First-principles data

Crystal	Space group	Case	Method	Remark	Result
Pt2B	No. 70	-	PET-MAD-S 1.6 (machine-learned potential)	-	volume 13.2 Å³ per atom
ScNbPd6	P4/mmm	neutral Nb vacancy, 32-atom cell	rMS-RPBEl	-	density of states within about 0.4 eV of the Fermi level 0.546 states/eV per atom
Nb2Ta3C2N3	No. 156	neutral Vac_N (next to 6 Ta), pure-element reservoirs, 40-atom supercell	r2SCAN+SOC	-	defect formation energy 3.69 eV
(010) Cu2NiSc3 surface	No. 65	d_slab = 6.7 Å	r²SCAN	-	mean distance to the nearest neighbour 2.668 Å; distance between the film's outermost nuclei 4.390 Å; shortest distance between two atoms 2.616 Å
Zn3AuPt2	No. 123	-	BEEF-vdW	doubtful: it includes the strain energy of another functional's geometry	energy of formation -0.40 eV per atom
TiHfSe4	No. 74	-	HSE06	-	calculated widest gap near the Fermi level 0.214 eV; calculated gap between filled and empty levels 0.214 eV
Co3RuMn4	No. 47	Ir_Ru, 1/4 substitution	PBEsol	-	density of states within about 0.4 eV of the Fermi level 0.876 states/eV per atom; spin polarisation near the Fermi level 70.40 %; net spin moment of the cell 60.9 μB; largest spin moment on one atom 2.763 μB
TiMoSi4	C2/m	-	r2SCAN-L	doubtful: it includes the strain energy of another functional's geometry	energy of formation -0.23 eV per atom
FeTa2O6	C2/m	(010) surface, 5.6 Å film	r²SCAN	-	largest spin moment on one atom 3.538 μB
(100) Ni2Co2Ru surface	No. 12	d_slab = 10.8 Å	PBEsol	-	density of states within about 0.2 eV of the Fermi level 1.570 states/eV per atom; spin polarisation near the Fermi level -26.85 %; largest spin moment on one atom 1.625 μB
AgNa4I5	No. 166	-	HSE06	-	lattice constant a 4.539 Å; lattice constant c 55.53 Å; density 4.195 g/cm³; mean distance to the nearest neighbour 3.195 Å; shortest distance between two atoms 3.115 Å
V3O7	No. 59	neutral Va_O (site 2 of 3), 40-atom supercell	BEEF-vdW	doubtful	net spin moment of the cell 5.999 μB; largest spin moment on one atom 1.161 μB